Calculated properties

At the r2SCAN meta-GGA level, Au3MgZn4 [#71] shows an elastic modulus c11 of 122 GPa, an elastic modulus c12 of 109 GPa, an elastic modulus c13 of 105 GPa, an elastic modulus c22 of 150 GPa, an elastic modulus c23 of 64.8 GPa and an elastic modulus c33 of 141 GPa.
At the r2SCAN+rVV10 level, Cu2AlGeTe4 [I-42m] shows an elastic modulus c11 of 71.1 GPa, an elastic modulus c12 of 44.3 GPa, an elastic modulus c13 of 45.1 GPa, an elastic modulus c33 of 68.7 GPa, an elastic modulus c44 of 21.9 GPa and an elastic modulus c66 of 12.3 GPa.
At the r2SCAN meta-GGA level, Al2CoNiPt2Ti2 [#115] shows an elastic modulus c11 of 309 GPa, an elastic modulus c12 of 97.0 GPa, an elastic modulus c13 of 169 GPa, an elastic modulus c33 of 233 GPa, an elastic modulus c44 of 100 GPa and an elastic modulus c66 of 24.2 GPa.
At the r2SCAN meta-GGA level, Fe2Pt3Rh3 [#47] shows an elastic modulus c44 of 155 GPa, an elastic modulus c55 of 166 GPa and an elastic modulus c66 of 142 GPa.
At the r2SCAN meta-GGA level, Cu3HfSi2 [#12] shows an elastic modulus c11 of 212 GPa, an elastic modulus c12 of 122 GPa, an elastic modulus c13 of 133 GPa, an elastic modulus c22 of 228 GPa, an elastic modulus c23 of 106 GPa and an elastic modulus c33 of 216 GPa.
According to r2SCAN meta-GGA, WMo4Al [C2/m] has an elastic modulus c44 of 117 GPa, an elastic modulus c55 of 111 GPa, an elastic modulus c66 of 113 GPa, an elastic modulus c15 of 1.7 GPa, an elastic modulus c25 of 8.2 GPa and an elastic modulus c35 of -1.4 GPa.
According to r2SCAN+U+rVV10, InVSbF6 [P3] has an elastic modulus c11 of 69.5 GPa, an elastic modulus c12 of 45.4 GPa, an elastic modulus c13 of 14.0 GPa, an elastic modulus c33 of 11.1 GPa, an elastic modulus c44 of 15.2 GPa and an elastic modulus c14 of -3.7 GPa.
At the r2SCAN meta-GGA level, Ga4Ge2Sr3 [#12] shows an elastic modulus c44 of 43.4 GPa, an elastic modulus c55 of 44.3 GPa, an elastic modulus c66 of 42.6 GPa, an elastic modulus c15 of -7.5 GPa, an elastic modulus c25 of -7.5 GPa and an elastic modulus c35 of -15.2 GPa.
According to r2SCAN meta-GGA, As2Pd4SbSr [#123] has an elastic modulus c11 of 159 GPa, an elastic modulus c12 of 66.8 GPa, an elastic modulus c13 of 85.5 GPa, an elastic modulus c33 of 141 GPa, an elastic modulus c44 of 31.9 GPa and an elastic modulus c66 of 14.8 GPa.
According to r2SCAN meta-GGA, FeN3Sr3 [#176] has an elastic modulus c11 of 99.2 GPa, an elastic modulus c12 of 25.6 GPa, an elastic modulus c13 of 42.2 GPa, an elastic modulus c33 of 142 GPa and an elastic modulus c44 of 34.3 GPa.
At the r2SCAN meta-GGA level, Nb2O15P4 [#4] shows an elastic modulus c46 of 6.7 GPa.
According to r2SCAN meta-GGA, In5Mg5Sr2 [#47] has an elastic modulus c11 of 75.9 GPa, an elastic modulus c12 of 27.1 GPa, an elastic modulus c13 of 23.9 GPa, an elastic modulus c22 of 58.1 GPa, an elastic modulus c23 of 23.1 GPa and an elastic modulus c33 of 61.7 GPa.